{"compound": "Ti solute at the Σ3 (112)[1-10] STGB in fcc Cu", "system": "1 solute atom per 0.63 nm²", "method": "r2SCAN", "remark": "not checked against measurements", "free-surface segregation energy, ΔE_seg^FS, relative to substitutional solute in bulk Cu, for the lowest-energy site on either fracture surface (negative = segregation favored) [eV]": -0.11}
{"compound": "silver at the coincidence-lattice interface of copper (111) with the tantalum-terminated (0001) face of WC-type TaN", "system": "A = 0.66 nm² per solute, coincidence lattice of 4:3 surface meshes, azimuthal rotation 30°, TaN strained by -0.6% and -0.6%", "method": "r2SCAN", "remark": "not checked against measurements; an idealized interface, with no sites tried inside the TaN; the host has moments that may be an artifact; the conductor would break within itself first", "free-surface segregation energy of a solute from a substitutional site in bulk Cu to the Cu fracture surface (negative if bound) [eV]": -0.58}